Q: What does MACE-MPA-0 (machine-learned potential) give for tetragonal barium plumbate (space group I4/mcm)?
A: The lowest zone-center optical phonon frequency (negative if imaginary) is -54.90 cm⁻¹.

Task: estimate the PET-OMat-S (machine-learned potential) result for β-silver cadmium iodide (space group I-42m) (ε_biax = -1.2% in the (100) plane).
Answer: lowest zone-center optical phonon frequency (negative if imaginary) 27.03 cm⁻¹

Q: What does PET-MAD-S 1.6 (machine-learned potential) give for Cd3HgTe7Zn3 (space group R3m)?
A: The lowest zone-center optical phonon frequency (negative if imaginary) is 16.87 cm⁻¹.

Task: estimate the PET-OMat-S+D3(BJ) (machine-learned potential) result for Br5ILi2Te (space group Cm) (ε_[100] = +2%, uniaxial).
Answer: lowest zone-center optical phonon frequency (negative if imaginary) 58.62 cm⁻¹

Q: What does PET-OMAD-S (machine-learned potential) give for F6YZr (space group Fm-3m) (ε_[110] = +1.5%, uniaxial)?
A: The lowest zone-center optical phonon frequency (negative if imaginary) is 34.04 cm⁻¹.

Task: estimate the MEAM (force field) result for PdV5 (space group Cmmm) (ε_[001] = -1.5%, uniaxial) (remark: doubtful: it relaxed to a cell whose proportions differ from the given one's by over 8%).
Answer: lowest zone-center optical phonon frequency (negative if imaginary) 140.3 cm⁻¹

Q: What does SevenNet-0 (machine-learned potential) give for CaO2Sn (space group Pmmn)?
A: The lowest zone-center optical phonon frequency (negative if imaginary) is 34.70 cm⁻¹.

Task: estimate the PBEsol result for AsLiNaRb (space group R3m).
Answer: lowest zone-center optical phonon frequency (negative if imaginary) 61.30 cm⁻¹

Task: estimate the HSE06 result for BaCd3Pt (space group I4mm) (same cell size and shape as BaPtIn3).
Answer: lowest zone-center optical phonon frequency (negative if imaginary) 37.31 cm⁻¹

Q: What does HSE06 give for HfLu2O5 (space group C2/c) (same cell size and shape as Lu2TiO5)?
A: The lowest zone-center optical phonon frequency (negative if imaginary) is 66.72 cm⁻¹.

Task: estimate the PBEsol result for fluorite-type PtAl2 (space group Fm-3m) (+2.4% uniaxial strain along [111], other dimensions held).
Answer: lowest zone-center optical phonon frequency (negative if imaginary) 220.5 cm⁻¹

Q: What does r²SCAN give for MgZnZr (space group P4/nmm) (ε_biax = +2.4% in the (001) plane)?
A: The lowest zone-center optical phonon frequency (negative if imaginary) is 79.20 cm⁻¹.

Q: What does PET-OMat-S (machine-learned potential) give for ordered Sn1.5GeSi0.5N4 (space group R3m)?
A: The lowest zone-center optical phonon frequency (negative if imaginary) is 88.35 cm⁻¹, the lattice thermal conductivity at room temperature, averaged over x, y and z is 13.32 W/m-K, the lattice thermal conductivity perpendicular to the c axis at room temperature is 10.51 W/m-K, the lattice thermal conductivity parallel to c (300 K) is 18.95 W/m-K and the average κL at room temperature (isotopically pure) is 13.96 W/m-K.

Q: What does LDA give for Ca2AuAs (space group Fm-3m)?
A: The lowest zone-center optical phonon frequency (negative if imaginary) is 62.22 cm⁻¹.

Q: What does MACE-MPA-0+D3(BJ) (machine-learned potential) give for N4SnY2Zn (space group Pm)?
A: The lowest zone-center optical phonon frequency (negative if imaginary) is 62.08 cm⁻¹.

Q: What does PET-OMat-S (machine-learned potential) give for FeGa2Si (space group P63/mmc) (ε_biax = -1.2% in the (0001) plane)?
A: The lowest zone-center optical phonon frequency (negative if imaginary) is 98.21 cm⁻¹.

Q: What does PBEsol give for Al2LaY (space group Amm2)?
A: The lowest zone-center optical phonon frequency (negative if imaginary) is 99.03 cm⁻¹, the electron-phonon mass enhancement parameter λ is 0.454 and the electronic MFP λe (T = 300 K) is 2.795 nm.

Task: estimate the HSE06 result for InGa3PAs3 (space group Pmm2).
Answer: lowest zone-center optical phonon frequency (negative if imaginary) 57.35 cm⁻¹

Q: What does SevenNet-0 (machine-learned potential) give for BeCd3N2O (space group P4/mmm)?
A: The lowest zone-center optical phonon frequency (negative if imaginary) is 62.58 cm⁻¹.

Task: estimate the PET-OMat-S (machine-learned potential) result for AlAsNi (space group F-43m).
Answer: lowest zone-center optical phonon frequency (negative if imaginary) 192.2 cm⁻¹

Task: estimate the r²SCAN result for CaMgAu2 (space group P4/mmm) (+3.6% shear strain between [100] and [001]).
Answer: lowest zone-center optical phonon frequency (negative if imaginary) 58.79 cm⁻¹

Q: What does PBEsol give for Al2LaSi2 (space group P-3m1) (+3% biaxial strain in (0001), no Poisson relaxation)?
A: The lowest zone-center optical phonon frequency (negative if imaginary) is 123.9 cm⁻¹.

Q: What does PET-OMat-S+D3(BJ) (machine-learned potential) give for Cu2SSe3SiZn (space group Cm) (+1.6% biaxial strain in (001), no Poisson relaxation)?
A: The lowest zone-center optical phonon frequency (negative if imaginary) is 61.95 cm⁻¹.

Task: estimate the r²SCAN result for In2AsN (space group P4/mmm) (at 2 GPa).
Answer: lowest zone-center optical phonon frequency (negative if imaginary) -178.5 cm⁻¹

Q: What does HSE06 give for ordered BeS0.2Te0.8 (space group R3m)?
A: The lowest zone-center optical phonon frequency (negative if imaginary) is 50.61 cm⁻¹.

Task: estimate the PBEsol result for CdSe3Zn2 (space group P3m1) (under 1.5 GPa).
Answer: lowest zone-center optical phonon frequency (negative if imaginary) 34.07 cm⁻¹

Task: estimate the MACE-MPA-0 (machine-learned potential) result for CoAgSn4 (space group P4/mmm).
Answer: lowest zone-center optical phonon frequency (negative if imaginary) 45.22 cm⁻¹

Task: estimate the rVV10 result for xenon difluoride (space group I4/mmm) (under 4 GPa).
Answer: lowest zone-center optical phonon frequency (negative if imaginary) 171.4 cm⁻¹

Task: estimate the r²SCAN result for MoNi5 (space group P-62m).
Answer: lowest zone-center optical phonon frequency (negative if imaginary) 144.9 cm⁻¹

Task: estimate the MACE-MPA-0 (machine-learned potential) result for Al2B2SbAs3 (space group Cm).
Answer: lowest zone-center optical phonon frequency (negative if imaginary) 68.21 cm⁻¹

Task: estimate the HISS result for CoCuNi (space group I4mm).
Answer: lowest zone-center optical phonon frequency (negative if imaginary) 144.6 cm⁻¹

Task: estimate the r²SCAN result for cubic double perovskite strontium aluminum niobate (ε_biax = -0.5% in the (110) plane).
Answer: lowest zone-center optical phonon frequency (negative if imaginary) 26.65 cm⁻¹, average electronic part of the relative permittivity 4.238 and long-wavelength refractive index n∞ averaged over polarisation directions 2.059